| formula | space group | case | theory | remark | result |
|---|---|---|---|---|---|
| one Ta atom on a substrate-free 1H-MoTe2 single layer with an isolated Te vacancy in the upper atomic plane of Te | - | - | rev-vdW-DF2 on r²SCAN+rVV10 geometries | the same calculation in r2SCAN+rVV10 missed its lab check | E_bind at the most favourable binding site, free-atom reference, positive when bound 7.10 eV; transition-state energy for penetration relative to the free atom -4.82 eV; energy relative to an adatom on the pristine sheet at its deepest site -4.88 eV; energy relative to an adatom on the pristine sheet at the transition state for passing through -2.59 eV |
| single Ta atom on free-standing monolayer 1H-WSe2 with a V_WSe6 vacancy complex (one W and its six Se neighbours missing) | - | - | r²SCAN+rVV10 | this method missed its lab check; the empty opening is metastable | E_bind at the most favourable binding site, free-atom reference, positive when bound 9.66 eV; lowest-energy-site energy with respect to bulk tantalum -1.35 eV; energy relative to an adatom on the pristine sheet at its deepest site -7.67 eV |
| one Li atom on free-standing monolayer h-BN with a four-atom hole (one N and its three neighbours) | - | - | RPBE on r²SCAN+rVV10 geometries | the same calculation in r2SCAN+rVV10 missed its lab check | E_bind at the most favourable binding site, free-atom reference, positive when bound 3.38 eV; energy relative to an adatom on the pristine sheet at its deepest site -3.44 eV |
| cubic Cu (copper) | Fm-3m | substitutional Mo-Cl pair (both on Cu sites), 108-site supercell, 3.96 Å apart, on lattice sites 3.57 Å apart, sharing no host neighbours | r2SCAN meta-GGA | this method missed its lab check on indium's pairs in Cu and Ag | E_bind (> 0 attractive, < 0 repulsive) -0.123 eV |
| one Ru atom on free-standing graphene with a six-atom hole (one ring) whose 6 rim atoms each carry one F | - | - | rev-vdW-DF2 on r²SCAN+rVV10 geometries | the same calculation in r2SCAN+rVV10 missed its lab check; a lower state that displaces an atom of the sheet isn't counted; a site away from the opening is lower | E_bind at the most favourable binding site, free-atom reference, positive when bound 1.85 eV; energy relative to an adatom on the pristine sheet at its deepest site -0.02 eV |
| one Bi atom on a free-standing 1H-WS2 sheet with a WS3 vacancy complex cut from the top side, three S neighbours of the missing W being absent | - | - | RPBE on r²SCAN+rVV10 geometries | the same calculation in r2SCAN+rVV10 missed its lab check | E_bind at the most favourable binding site, free-atom reference, positive when bound 1.47 eV; transition-state energy for penetration relative to the free atom 0.18 eV; energy relative to an adatom on the pristine sheet at its deepest site -1.55 eV; energy relative to an adatom on the pristine sheet at the transition state for passing through 0.11 eV |
| one Co atom on a substrate-free 1H-WSe2 single layer with an isolated Se vacancy in the upper atomic plane of Se | - | - | RPBE on r²SCAN+rVV10 geometries | the same calculation in r2SCAN+rVV10 missed its lab check | E_bind at the most favourable binding site, free-atom reference, positive when bound 3.19 eV; transition-state energy for penetration relative to the free atom -0.51 eV; energy relative to an adatom on the pristine sheet at its deepest site -1.89 eV; energy relative to an adatom on the pristine sheet at the transition state for passing through 0.79 eV |
| cubic Al (aluminum) | Fm-3m | Cu_Al + N_i defect complex, 4.36 Å pair in a 108-site cell, 1 host atom common to both first shells, N–Al coordination number 4 | r2SCAN meta-GGA | not checked against measurements; may not be converged with the k-mesh | E_bind (> 0 attractive, < 0 repulsive) 0.000 eV |
| Ca single atom + 21.8° 5/7 tilt GB (N-N bonds) in free-standing h-BN monolayer | - | - | rev-vdW-DF2 on r²SCAN+rVV10 geometries | the same calculation in r2SCAN+rVV10 missed its lab check | E_bind at the most favourable binding site, free-atom reference, positive when bound 2.07 eV; transition-state energy for penetration relative to the free atom 2.00 eV; energy relative to an adatom on the pristine sheet at its deepest site -1.87 eV; energy relative to an adatom on the pristine sheet at the transition state for passing through 2.21 eV |
| cubic Mo (molybdenum) | Im-3m | H-N interstitial pair, 108-site supercell, pair separation 3.89 Å, 1 common host neighbor, H coordinated by 4 Mo and N by 6 Mo | PBEsol on rescaled r²SCAN geometries | not checked against measurements; the interaction reaches far, so further shells and periodic images may matter | E_bind (> 0 attractive, < 0 repulsive) 0.099 eV |
| single Y atom on free-standing graphene with a V4 pore formed by removing a C atom together with its three nearest neighbours, 6 rim atoms each capped by one H | - | - | HSE06+rVV10 on r²SCAN+rVV10 geometries | the same calculation in r2SCAN+rVV10 missed its lab check | E_bind at the most favourable binding site, free-atom reference, positive when bound 3.57 eV; transition-state energy for penetration relative to the free atom -3.16 eV; energy relative to an adatom on the pristine sheet at its deepest site -1.88 eV; energy relative to an adatom on the pristine sheet at the transition state for passing through -1.47 eV |
| one Cr atom on free-standing monolayer h-BN with a single B vacancy | - | - | r²SCAN+rVV10 | this method missed its lab check | E_bind at the most favourable binding site, free-atom reference, positive when bound 9.15 eV; transition-state energy for penetration relative to the free atom -7.50 eV; lowest-energy-site energy with respect to bulk chromium -5.40 eV; relative energy of the pass-through transition state (zero: Cr atom in its bulk) -3.75 eV; energy relative to an adatom on the pristine sheet at its deepest site -8.89 eV; energy relative to an adatom on the pristine sheet at the transition state for passing through -7.24 eV |